near-interface V_Ga, fully strained (pseudomorphic) Al₀.₂₅Ga₀.₇₅N on GaN(0001), 4.2 Å into Al₀.₂₅Ga₀.₇₅N from interface 1, Ga-face (0001) GaN against Al₀.₂₅Ga₀.₇₅N, site bonded to 4 N by HSE (remark: one site in one model; the defect moves or rebonds away from this site; not converged with the cell's size; this method missed its lab check) -> vertical level above valence band of GaN (charge +4 to +3) 0.79 eV, relaxation energy after the vertical transition (charge +4 to +3) 0.72 eV, mass-weighted displacement ΔQ between the charge states (+4/+3) 1.9 amu^½ Å
the gas-phase abstraction Rh(EtCp)(chd) + F → Rh(cyclo[CH2CHCHCHCHCH])(EtCp) + HF, chd: 1,3-cyclohexadiene by r2SCAN-D4//ωB97X-D3(BJ) (remark: the same calculation in ωB97M-V missed its lab check on transition metals' reaction enthalpies) -> reaction enthalpy at 298 K -223.2 kJ/mol
molybdenum disilicide (space group I4/mmm), S bound to the Mo vacancy by r²SCAN (remark: not checked against measurements) -> log10 of the vacancies per host atom needed to trap half of the S (100 °C) -65.0, log10 of the vacancies per host atom needed to trap half of the S (400 °C) -36.3, log10 of the vacancies per host atom needed to trap half of the S (800 °C) -22.9
scandium trialuminide (space group Pm3̄m), L12 phase, under P = 8 GPa, tensile loading along [100], remaining stress components relaxed, stress and strain referred to the hydrostatically compressed state by r²SCAN (remark: past the first instability in r2SCAN) -> transverse strain (along [010], at 32.5% tensile strain) -4.4 %, transverse strain (along [010], at 35% tensile strain) -4.8 %, transverse strain (along [010], at 37.5% tensile strain) -5.0 %, transverse strain (along [010], at 40% tensile strain) -5.2 %, transverse strain (along [010], at 42.5% tensile strain) -5.4 %, transverse strain (along [010], at 45% tensile strain) -5.5 %